A (100) slab of tetragonal CsNbN$_{2}$ [I$\bar{4}$2d, #122] was studied in r²SCAN, where its ionisation energy equals 2.85 eV. Within r2SCAN+rVV10, a (001) slab of orthorhombic Sr$_{3}$MgHfN$_{4}$ [Pnna, #52] is found to have an ionisation energy of 2.60 eV. Within r2SCAN+D4, a (0001) slab of trigonal Zn$_{2}$NCl [P$\bar{3}$m1, #164] is found to have an ionisation energy of 4.28 eV. Within r²SCAN, a (11$\bar{2}$0) slab of trigonal Sc$_{2}$Ga$_{4}$O$_{9}$ [P$\bar{3}$c1, #165] is found to have an ionisation energy of 6.20 eV. A (100) slab of titanite (calcium titanium silicate) [C2/c, #15] was studied in r²SCAN, where its ionisation energy equals 6.90 eV. A (10$\bar{1}$4) slab of rhombohedral BiIn(BO$_{3}$)$_{2}$ [R$\bar{3}$, #148] was studied in r²SCAN, where its ionisation energy equals 6.56 eV. Within r²SCAN, a (010) slab of orthorhombic cesium bismuth molybdate [Pccm, #49] is found to have an ionisation energy of 4.44 eV. A (001) slab of triclinic lithium dimolybdate [P$\bar{1}$, #2] was studied in r2SCAN+U+rVV10, where its ionisation energy equals 8.33 eV. The (100) surface of MgSnO2(OH)2 [C2/m] was studied in r2SCAN+rVV10, where its ionisation energy equals 6.08 eV. A (001) slab of K2NiF4-type calcium orthogermanate [I4/mmm, #139] was studied in r2SCAN+rVV10, where its ionisation energy equals 4.73 eV. A (021) slab of orthorhombic Mg$_{2}$TaBO$_{6}$ [Pnma, #62] was studied in r²SCAN, where its ionisation energy equals 6.27 eV. A (0001) slab of trigonal CsTaWN$_{4}$ [P$\bar{3}$m1, #164] was studied in r2SCAN+rVV10, where its ionisation energy equals 2.50 eV. A (001) slab of monoclinic Na$_{2}$Mg$_{4}$TiF$_{14}$ [C2/m, #12] was studied in r²SCAN, where its ionisation energy equals 9.78 eV. A (100) slab of monoclinic Ba$_{3}$Ti$_{2}$O$_{6}$(O$_{2}$) [C2/m, #12] was studied in r2SCAN+U+rVV10, where its ionisation energy equals 4.48 eV. The (100) surface of NdBCTe [Cmce] was studied in r2SCAN+rVV10 (remark: 4f levels left out), where its ionisation energy equals 5.69 eV. Within r²SCAN, a (110) slab of tetragonal NbMo$_{2}$O$_{6}$ [P4$_{2}$/mnm, #136] is found to have an ionisation energy of 5.23 eV.